First-principles data

crystal, space group, case, method, remark, result
cubic BAs, F-43m, "Cu on B's site, charge -2", r2SCAN meta-GGA, "such values missed their lab check, which had only other elements; one k-point can split like atoms by about 0.3 eV", "initial-state EB(defective) − EB(pristine) for B 1s, averaged over 11 atoms 3.4 Å from the defect center -0.88 eV"
h-BN, P63/mmc, "hydrogen–boron complex (H_i–B_N), at the experimental lattice parameters, charge state -1", r2SCAN meta-GGA, "such values missed their lab check, which had only other elements", "initial-state ΔBE(B 1s) vs. defect-free crystal (single atom at r = 0.6 Å from defect center) -6.31 eV; initial-state ΔBE(B 1s) vs. defect-free crystal (single atom at r = 1.4 Å from defect center) -2.10 eV; initial-state EB(defective) − EB(pristine) for B 1s, averaged over 2 atoms 1.9 Å from the defect center -2.81 eV; initial-state ΔBE(B 1s) vs. defect-free crystal (single atom at r = 2.6 Å from defect center) -0.57 eV; initial-state EB(defective) − EB(pristine) for B 1s, averaged over 2 atoms 3.3 Å from the defect center -0.56 eV; initial-state ΔBE(B 1s) vs. defect-free crystal (single atom at r = 3.4 Å from defect center) -0.93 eV"